[r²SCAN+rVV10] Pt (111), bare, HfCl4 adsorbed on a full inhibitor layer of butanal (bound by butanal → C4H7O* + ½ H2; 5.4 per nm²), less one molecule per cell,, supercell area of 1.67 nm² (remark: the reference layer relaxed to a lower form): shortest adsorbate–surface Cl–Pt distance (Cl of the adsorbate, Pt of the surface) = 2.54 Å, shortest hafnium–oxygen distance, from the molecule to an inhibitor = 2.11 Å, height of the precursor Hf atom above the topmost heavy atom of the undisturbed layer = -1.6 Å, adsorbate net charge from Bader analysis = 0.02 e